Calculated properties

We ran GGA-PBEsol on BaRh$_{3}$P$_{3}$ (Fmmm) and found that its V/N is 20 Å3/atom.
We ran GGA-PBE on dizirconium trioxide (P-4m2) and found that its bulk modulus B is 229 GPa.
When Ra$_{9}$Pr$_{4}$W$_{11}$O$_{48}$ (P-4) is calculated with r²SCAN, the D$_{calc}$ is 7.34 g/cc and the signed distance to the hull of all other phases (positive above) is 53 meV atom⁻¹.
We ran GGA-PBE on Ta$_{4}$Ni$_{11}$ (C2/m) and found that its V/N is 13 Å3/atom.
We ran GGA-PBE on GdLu$_{3}$O$_{6}$ (R3) and found that its maximum atomic magnetic moment μ$_{max}$ is 6.78 μ_B, its saturation magnetisation μ_0M_s is 0.57 T and its energy by which FM order is favored over the best competing order is 0.0 meV per magnetic atom.
When ThGeSb (P4/nmm) is calculated with r²SCAN, the formation enthalpy is -0.7 eV per atom.
We ran r²SCAN on Na$_{3}$LaP$_{2}$ (P-3m1) and found that its V/N is 22 Å3/atom.
When Cs3BaClF4 (I4/mcm) is calculated with r²SCAN, the formation enthalpy is -3.0 eV per atom.
We ran r2SCAN+U on MnSnO$_{4}$ (P2$_{1}$2$_{1}$2) and found that its net spin moment is 0.0 μB per atom.
When LiNiInSn (F-43m) is calculated with r²SCAN, the D$_{calc}$ is 7.50 g/cc, the atomisation energy per atom is 3.16 eV per atom and the electronic density of states at the Fermi level N(E$_{F}$) is 0.29 per eV per atom.
When RbNa$_{3}$Pd$_{2}$C$_{4}$ (P3m1) is calculated with r2SCAN+rVV10, the V/N is 20 Å3/atom.
We ran r2SCAN+rVV10 on RbHg$_{2}$Br$_{5}$ (I4/mcm) (without spin polarization) and found that its D$_{calc}$ is 5.29 g/cc and its atomisation energy per atom is 2.08 eV per atom.
We ran r2SCANh on Li$_{3}$CuO$_{3}$ (P4$_{2}$/mnm) and found that its formation enthalpy is -1.6 eV per atom.
We ran r²SCAN on GdV(BO3)2 (R-3) and found that its formation enthalpy is -2.9 eV per atom.
We ran r2SCAN+rVV10 on LiBePS$_{4}$ (I-4) and found that its D$_{calc}$ is 2.21 g/cc, its signed distance to the hull of all other phases (positive above) is 4 meV atom⁻¹ and its atomisation energy per atom is 3.90 eV per atom.
We ran r2SCAN+U on PmNiO$_{3}$ (P2$_{1}$/m) and found that its D$_{calc}$ is 7.46 g/cc and its signed distance to the hull of all other phases (positive above) is 139 meV atom⁻¹.
We ran GGA-PBE on Rb2Gd3AsS4 (P63/mmc) and found that its net spin moment is 0.0 μB per atom.
We ran GGA-PBE on KH$_{2}$F$_{2}$(BF$_{4}$) (C2) and found that its V/N is 15 Å3/atom.
When NaMnWCl$_{6}$ (R3) is calculated with r2SCAN+U, the D$_{calc}$ is 3.64 g/cc and the signed distance to the hull of all other phases (positive above) is 44 meV atom⁻¹.
When Bi$_{2}$PtO$_{2}$Br$_{4}$ (C2/m) is calculated with r2SCAN+rVV10, the V/N is 23 Å3/atom.
When Sr$_{2}$MnCrO$_{6}$ (Cmc2$_{1}$) is calculated with r2SCAN+U, the maximum atomic magnetic moment μ$_{max}$ is 2.49 μ_B, the saturation magnetisation μ_0M_s is 0.10 T and the energy by which FM order is favored over the best competing order is -50 meV per magnetic atom.
When CsLaFeO$_{3}$ (P6$_{3}$/mmc) is calculated with r2SCAN+U, the formation enthalpy is -2.4 eV per atom.
When hydrogen phosphide (P2$_{1}$3) is calculated with HSE, the calculated bandgap energy is 5.5 eV.
We ran HSEsol on cesium tribromocuprate(II) (I4/mcm) and found that its D$_{calc}$ is 4.85 g/cc.